Computed values

| formula | symmetry | functional | result |
|---|---|---|---|
| rhombohedral chromic chloride | - | r2SCAN+U+rVV10 | first-order pressure coefficient of the electronic gap -15.8 meV/GPa; theoretical band gap volume deformation potential 0.32 eV; theoretical derivative of the smallest direct gap with respect to ln V 0.26 eV; logarithmic derivative of the magnetic moment with respect to volume 0.07; bulk modulus 20.3 GPa |
| melilite-type Ba2MgGe2O7 | - | r2SCAN meta-GGA | first-order pressure coefficient of the electronic gap 49.9 meV/GPa; theoretical band gap volume deformation potential -4.04 eV; theoretical derivative of the smallest direct gap with respect to ln V -4.46 eV; bulk modulus 80.9 GPa |
| AgCuSbO4 | Imma | r2SCAN meta-GGA | first-order pressure coefficient of the electronic gap 10.1 meV/GPa; theoretical band gap volume deformation potential -1.18 eV; theoretical derivative of the smallest direct gap with respect to ln V -1.63 eV; logarithmic derivative of the magnetic moment with respect to volume 0.06; bulk modulus 117 GPa |
| Ni(IO3)2·2H2O | Pbca | r2SCAN+rVV10 | first-order pressure coefficient of the electronic gap -113 meV/GPa; theoretical band gap volume deformation potential 3.17 eV; theoretical derivative of the smallest direct gap with respect to ln V 3.17 eV; logarithmic derivative of the magnetic moment with respect to volume -0.03; bulk modulus 28.0 GPa |